Calculated properties

Compound, Symmetry, System, Theory, Remark, Formation energy [eV]
La2Pd6B, No. 164, "Pd_La⁰, 27-atom cell, chemical potentials of the pure elements", PET-OMat-S (machine-learned potential), -, 2.65
Pt2S3Se, -, "S_Se⁰ in a sheet, 36-atom cell, chemical potentials of the pure elements", DFT-HSE06, -, 0.04
TiTa2Nb3C3, No. 146, "N_i⁰, 36-atom cell, chemical potentials of the pure elements", DFT-PBEsol, -, -2.92
Pb3SnSe3Te, No. 38, "Te_Se⁰ (next to 5 Pb and 1 Sn), 32-atom cell, chemical potentials of the pure elements", MS0, doubtful: it includes the strain energy of another functional's geometry, 0.20
Pt4Cu3Al3, No. 156, "V_Pt⁰ (next to 5 Al, 3 Cu and 3 Pt), 30-atom cell, chemical potentials of the pure elements", DFT-PBEsol, -, 2.30
CaFeSbO5, No. 15, "V_Ca⁰, 32-atom cell, chemical potentials of the pure elements", r2SCAN+rVV10, doubtful: it includes the strain energy of another functional's geometry, 9.41
Si2CGe, No. 8, "V_Si⁰ (site 3 of 8), 48-atom cell, chemical potentials of the pure elements", PET-OMat-S (machine-learned potential), -, -1.89
Sr2MgIn7, P-4m2, "neutral C interstitial, 30-atom cell, from the pure elements", BEEF-vdW, doubtful: it includes the strain energy of another functional's geometry, 3.20
YRhPt, No. 74, "Pt_Y⁰, 36-atom cell, chemical potentials of the pure elements", PET-OMat-S (machine-learned potential), -, 1.56
Sr2AgZn4Ga3, No. 115, "Ag_Ga⁰ (5-fold site), 30-atom cell, chemical potentials of the pure elements", r2SCAN+rVV10, doubtful: it includes the strain energy of another functional's geometry, 0.45
Sn2BiSbSe5, No. 8, "Sn_Sb⁰, 36-atom cell, chemical potentials of the pure elements", optB88-vdW, doubtful: it includes the strain energy of another functional's geometry, -0.43
SrPd3Si, No. 129, "V_Sr⁰, 40-atom cell, chemical potentials of the pure elements", DFT-r2SCAN, doubtful, 4.23
Ti5TaAl2C4, P-3m1, "neutral Ti vacancy (site 1 of 3), 48-atom cell, from the pure elements", r2SCAN+SOC, doubtful: it includes the strain energy of another functional's geometry, 5.11
HfZrTi2Si8, No. 6, "V_Si⁰ (site 8 of 8), 24-atom cell, chemical potentials of the pure elements", DFT-r2SCAN, -, 1.46
Mg2Pt9Sb, No. 123, "V_Mg⁰, 24-atom cell, chemical potentials of the pure elements", r2SCAN+SOC, -, 3.38
Zr4P3S, No. 166, "V_S⁰, 32-atom cell, chemical potentials of the pure elements", DFT-r2SCAN, -, 3.21
W2VSnS8, No. 44, "v_S⁰ (site 4 of 4), 24-atom cell, chemical potentials of the pure elements", MACE-MPA-0 (machine-learned potential), doubtful: it includes the strain energy of another functional's geometry, -0.59
BaFeCoP2, I-4m2, "neutral Co vacancy, 25-atom cell, from the pure elements", vdW-DF2, -, 1.27
Sc4GaAl3N8, No. 8, "Ga_i⁰, 32-atom cell, chemical potentials of the pure elements", rVV10, doubtful: it includes the strain energy of another functional's geometry, 6.27
CdZnSeTe, No. 1, "V_Te⁰ (site 1 of 4), 32-atom cell, chemical potentials of the pure elements", DFT-r2SCAN, -, 3.01
Na2ZrF6, P-31m, "neutral Zr interstitial, 27-atom cell, from the pure elements", DFT-r2SCAN, -, 3.69
Be12Mo, No. 139, "V_Be⁰ (14-fold site), Mo-rich limit, 52-atom supercell", DFT-PBEsol, -, 1.35
Co2NiAgAl4, No. 65, "Ag_Al⁰, 32-atom cell, chemical potentials of the pure elements", DFT-HSE06, doubtful: it includes the strain energy of another functional's geometry, 1.50
Mg3Zn3S5Se, No. 8, "V_Zn⁰ (site 1 of 2), 36-atom cell, chemical potentials of the pure elements", SCAN, doubtful: it includes the strain energy of another functional's geometry, 4.68
Ni12P5, No. 2, "P_i⁰, P-rich limit, 34-atom supercell", mBEEF, doubtful: it includes the strain energy of another functional's geometry, 2.25
Ga4Al2As3Sb3, No. 156, "V_As⁰ (site 3 of 3), 36-atom cell, chemical potentials of the pure elements", DFT-r2SCAN, -, 4.31
HfPtNiZn, No. 216, "V_Pt⁰, 32-atom cell, chemical potentials of the pure elements", DFT-r2SCAN, -, 2.21
InGa2P3, No. 5, "In_Ga⁰ (site 2 of 2), 36-atom cell, chemical potentials of the pure elements", PET-OMat-S (machine-learned potential), -, 0.46
ZrTi3C3N, No. 160, "V_Zr⁰, 32-atom cell, chemical potentials of the pure elements", DFT-HSE06, doubtful: it includes the strain energy of another functional's geometry, 7.00
HgTl2SnI4, No. 12, "He_i⁰, 24-atom cell, chemical potentials of the pure elements", MACE-MPA-0+D3(BJ) (machine-learned potential), -, 0.32
InSbTe2, No. 123, "Sb_In⁰, 32-atom cell, chemical potentials of the pure elements", OFR2, doubtful: it includes the strain energy of another functional's geometry, 0.84
ZrTe3, -, "V_Zr⁰ in a sheet, Te-rich limit, 32-atom supercell", DFT-HSE06, doubtful: it includes the strain energy of another functional's geometry, 1.63